Computed values

Ba2Sb2O7 [Imma]; DFT (r2SCAN); formation energy from the elements: -2.24 eV atom⁻¹
BaLaPt4 [F-43m], on the lattice of CaLaPt4; DFT (PBEsol); ρ(300 K): 32.7 micro-ohm cm
trigonal Co<sub>9</sub>Ta<sub>2</sub>Ti [P-3m1], -3% biaxial strain in the (0001) plane; DFT (PBEsol) (remark: without LO-TO splitting); maximum zone-center phonon frequency (no LO-TO splitting): 337 cm-1
orthorhombic Fe<sub>5</sub>Ge [Cmmm]; PET-OMat-S (machine-learned potential); lowest Γ-point phonon frequency excluding acoustic modes (imaginary reported as negative): 98.59 cm-1
Pt3Al [R-3m]; AM05; DOS near E<sub>F</sub> (about ±0.4 eV): 0.574 states/eV per atom
rhombohedral BiO<sub>6</sub>SbSr<sub>2</sub> [R-3], at 2 GPa; DFT (r2SCAN); lowest Γ-point phonon frequency excluding acoustic modes (imaginary reported as negative): 67.54 cm-1; average high-frequency dielectric constant: 4.581; n<sub>avg</sub> (long-wavelength limit, mean over directions): 2.140; signed birefringence (n<sub>ε</sub> − n<sub>ω</sub>): -0.083
BaTeWO6 [P3]; DFT-LDA (remark: doubtful: it includes the strain energy of another functional's geometry); formation energy from the elements: -2.37 eV atom⁻¹
tetragonal CaCl<sub>4</sub>Pb [P4/mmm]; SevenNet-0 (machine-learned potential); Hill shear modulus: 9.90 GPa; Hill-averaged Young's modulus: 27.19 GPa; stiffness matrix element C11: 48.50 GPa; stiffness matrix element C12: 38.95 GPa; stiffness matrix element C13: 18.61 GPa; stiffness matrix element C33: 72.08 GPa
orthorhombic O<sub>3</sub>ScY [Imma], at 10 GPa; hybrid DFT (HSE06); calculated min. direct gap: 5.445 eV
trigonal Ga<sub>2</sub>MnO<sub>4</sub> [P-3m1]; r2SCAN+rVV10 (remark: not the ground state; without LO-TO splitting); maximum zone-center phonon frequency (no LO-TO splitting): 698 cm-1
tetragonal AsLaTa [P4/nmm], on the lattice of LaZrAs; MS-PBEl; DOS near E<sub>F</sub> (about ±0.2 eV): 1.082 states/eV per atom
orthorhombic Ru<sub>7</sub>Ti [Cmm2]; DFT (PBEsol); B<sub>0</sub>: 312 GPa
orthorhombic ordered Sc<sub>0.875</sub>Ga<sub>0.125</sub>N [Cmmm]; DFT (r2SCAN); directionally averaged hole effective mass (harmonic mean): 0.372 m_0
monoclinic CdLiO<sub>2</sub>Rb [C2/m], +1% biaxial strain in the (001) plane; r2SCANh; calculated min. direct gap: 2.473 eV
tetragonal ordered Cd<sub>0.8</sub>Hg<sub>0.2</sub>Se<sub>0.2</sub>Te<sub>0.8</sub> [I-4], -1.2% uniaxial strain along [110]; DFT (PBEsol) (remark: without LO-TO splitting); maximum zone-center phonon frequency (no LO-TO splitting): 175 cm-1
Lu2PdPtP2 [Cm]; SevenNet-0 (machine-learned potential); volume: 18.3 Å^3/atom
cubic BeF<sub>6</sub>NaRb<sub>2</sub> [Fm-3m]; DFT (r2SCAN); lowest Γ-point phonon frequency excluding acoustic modes (imaginary reported as negative): 105.4 cm-1
trigonal ordered Ba<sub>0.5</sub>Sr<sub>0.5</sub>ZnOS [P3m1]; MACE-MPA-0 (machine-learned potential); volume: 20.9 Å^3/atom
orthorhombic CoIrNb<sub>2</sub>Si<sub>4</sub>Zr<sub>2</sub> [C222]; DFT (PBEsol); DOS near E<sub>F</sub> (about ±0.2 eV): 0.885 states/eV per atom; spin polarization P close to the Fermi level: -9.63 %; Hill shear modulus: 46.08 GPa; Hill-averaged Young's modulus: 127.2 GPa; maximum atom-resolved spin moment: 0.749 μ_B; Poisson's ratio (Hill): 0.380
triclinic As<sub>2</sub>CuO<sub>8</sub>Zn<sub>2</sub> [P-1]; MACE-MPA-0 (machine-learned potential) (remark: without LO-TO splitting); maximum zone-center phonon frequency (no LO-TO splitting): 821 cm-1
hexagonal B<sub>4</sub>TaY [P6/mmm], on the lattice of YVB4; DFT (PBEsol); ρλ product along [001]: 28.96 10⁻¹⁶ Ω m²
hexagonal Al<sub>3</sub>BaZn<sub>2</sub> [P6/mmm]; DFT (PBEsol); ρ(300 K): 13.8 micro-ohm cm
monoclinic Br<sub>4</sub>C<sub>2</sub>S<sub>2</sub> [P2<sub>1</sub>/c]; rVV10; average distance from the Br site to its first coordination shell: 2.009 Å
orthorhombic BaCu<sub>4</sub>Sb<sub>2</sub> [Cmmm]; MACE-MPA-0 (machine-learned potential); formation energy from the elements: -0.26 eV atom⁻¹